aqueous cleavage of the Si-O bond of Si-OH at a corner of the cage Si4O6, whose other corners bear H (a cluster model of SiO2) by HF2⁻, microsolvated by 3 extra waters, 1 mol/L etchant, associative route by LC-ωPBE-D3(BJ)/SMD//B3LYP-D4 (remark: this method missed its lab check) => activation free energy at 25 °C (largest rise from the reactants or any earlier minimum) 37.4 kJ mol⁻¹, log10 of the reaction rate per bond in 1/s from the Eyring equation at 25 °C with 1 M etchant 6.2
sphalerite-structure Al₀.₇₅Sc₀.₂₅N:(Mg,Zr) with 2.08 at.% Mg and 2.08 at.% Zr relative to all cations, zero stress, one Al₃₄Sc₁₂ZrMgN₄₈ special quasirandom structure (SQS) by r²SCAN+rVV10 => Al effective coordination number 4.0, mean bond length at Al sites 1.908 Å, Sc effective coordination number 4.0, mean bond length at Sc sites 2.067 Å, Mg effective coordination number 4.0, mean bond length at Mg sites 2.052 Å
corundum (alumina), Rh at the Al position, charge -2, spin 1, about C3 symmetry, nucleus: Al with 6 O at 1.78 to 2.00 Å, 3.59 Å from the atom with the most spin, mean of 3 alike by DFT-HSE06 => e²qQ/h of ²⁷Al -6.51 MHz, asymmetry parameter η 0.40, N↑ − N↓ in the atom's Voronoi cell 0.002 electrons, p-orbital spin population in the atom's PAW sphere 0.001 electrons, atomic d spin population ρd (PAW sphere) 0.001 electrons
an isolated pair of neutral Fe and Ga atoms, lowest electronic state found, head-on collision, by centre-of-mass energy by scalar-relativistic CCSD(T) (remark: not checked against measurements) => closest-approach distance at 1 eV 1.873 Å, closest-approach distance at 10 eV 1.492 Å, closest-approach distance at 30 eV 1.251 Å, closest-approach distance at 100 eV 0.988 Å, closest-approach distance at 300 eV 0.761 Å
amorphous In-Ga-Zn oxide (In:Ga:Zn = 1:2:1), O atom (bonded to 2 In and 2 Zn; 3.95 Å from the defect) at an O vacancy (charge 0; the missing O was bonded to 1 In and 3 Ga; nearest metals Ga at 1.4 Å, In at 2.0 Å, Ga at 2.3 Å, Ga at 2.6 Å and Ga at 3.5 Å) by LAK on r²SCAN geometries (remark: such values missed their lab check; a learned potential made the glass) => NQCC C_Q for ¹⁷O -1.94 MHz
the reactant complex of the gas-phase abstraction MoH2(EtCp)2 + OH → MoH2(cyclo[C(CH2CH2)CHCHCHCH])(EtCp) + H2O, doublet by PBE0-D3(BJ)//ωB97X-D3(BJ) (remark: not checked against measurements) => H(298 K) − ΣH(free reactants, 298 K) -132.3 kJ mol⁻¹
ZnEt2 adsorbed on bare InAs(110), coverage 0.64 per nm², intact by r²SCAN+rVV10 => slab deformation energy 0.10 eV, E(adsorbate in adsorbed geometry) − E(relaxed free adsorbate) 0.37 eV, adsorbate-surface interaction energy relative to the deformed fragments -1.48 eV, nonlocal dispersion contribution to the adsorption energy -0.44 eV
Al/Ir-terminated IrAl(110) with one outermost Al atom replaced by Sc by BEEF-vdW on rescaled rev-vdW-DF2 geometries (remark: the same calculation in rev-vdW-DF2 missed its lab check on pure metals) => E_sub (Sc replacing Al, solid Sc and Al as references) -0.54 eV, impurity segregation energy, E(this site) − E(same site type 4.4 Å deep) -0.50 eV
α-cristobalite SiO₂(101) surface with 4.9 single silanols/nm², etch step (*O)SiF2(CH3) + HCl(g) → *OH + SiClF2(CH3)(g) (HCl breaking the last Si-O back bond), cell area 1.63 nm² by transition-state theory on HSE06-D3(BJ)//r²SCAN+rVV10 with a ωB97M-V cluster correction (remark: r2SCAN+rVV10 missed its lab check on barriers) => log10 of the forward rate per vacant site (s⁻¹) from the gas at a reactant partial pressure of 1 Torr and 25 °C -15.7, log10 of the forward rate per vacant site (s⁻¹) from the gas at a reactant partial pressure of 1 Torr and 250 °C -8.2, log10 of the forward rate per vacant site (s⁻¹) from the gas at a reactant partial pressure of 1 Torr and 600 °C -4.1, log10 of the rate constant in s⁻¹ for reaction from the adsorbed state at 25 °C -11.1, log10 of the rate constant in s⁻¹ for reaction from the adsorbed state at 250 °C -1.4, log10 of the rate constant in s⁻¹ for reaction from the adsorbed state at 600 °C 3.8
amorphous ZrSiO4, one Kr atom, at one cell's bottleneck, in a ring of 1 Zr, 6 Si and 7 O atoms, centred 1.67 Å from the nearest atom of the undisturbed glass, closest contact Kr to O 2.67 Å by rev-vdW-DF2 on r²SCAN+rVV10 geometries (remark: not checked against measurements; a learned potential made the glass) => permeation energy barrier ΔE_perm (top of the easiest pathway through the glass, with the free gas as zero) 3.02 eV, diffusion barrier (highest point on the lowest-barrier path through the glass, relative to the lowest-energy site) 2.98 eV
wurtzite AlN (P63mc), Sc on Al's site next to interstitial H, net spin 0 μB at charge +1 and 1 μB at charge 0, in a metastable form at charge 0 by HISS (remark: one charge is never the lowest (negative U); such values missed their lab check) => full width at half maximum of the emission band at 0 K for hole capture at charge 0 0.66 eV
HF₂⁻-induced Ge–Ge cleavage of GeH₂(GeH₃)-GeH₃ in water (cluster model for Ge), microsolvated by 2 additional H2O, c(etchant) = 1 mol/L, direct path without an adduct by PBE0-D3(BJ)/SMD//B3LYP-D4 (remark: this method missed its lab check; the change with temperature is unreliable; a lower path may exist; ωB97M-V's barriers for Ge and SiGe are far above those from measured etch rates) => log10 of the reaction rate per bond in 1/s from the Eyring equation at 80 °C with 1 M etchant -11.4
2H-MoTe2 (P63/mmc), interstitial Pt by DFT-HSE06 => nearest-neighbor Pt-Te distance (charge state 0) 2.50 Å
amorphous multicomponent oxide with In, Ga and Zn cations in a mole ratio of 1:3:6, O atom (bonded to 1 In, 1 Ga and 2 Zn; 2.75 Å from the defect) at an O vacancy holding one H (charge -1; as H on metal; the missing O was bonded to 1 In, 1 Ga and 2 Zn; nearest metals Zn at 1.5 Å, Ga at 1.7 Å, Zn at 2.0 Å, In at 2.6 Å and Ga at 3.5 Å) by HSE06 on r²SCAN geometries (remark: such values missed their lab check; a learned potential made the glass; metals trap two of the electrons, and in HSE06 such forms are almost never as stable as charge +1) => NQCC C_Q for ¹⁷O -2.34 MHz
Cu(111) surface, no adsorbates or surface termination groups, reaction Me* → CH2* + H* (ligand's decomposition on a metal; following CH4 → Me* + H), 0.88 nm² supercell by r²SCAN+rVV10 => ΔE‡ 1.36 eV, reverse barrier 0.57 eV
hydrolytic transition state of the Sc-N bond of cluster ScCl₂(H₂O)-NHSc(OH)₂(H₂O) (ScN model) in water, 3 further explicit waters, in pure water, hydrolysis; at this point: Sc-N breaks and H transfer by B3LYP-D4/C-PCM => Sc–N distance to the leaving group 2.589 Å, magnitude of the imaginary vibrational frequency 1112 cm^-1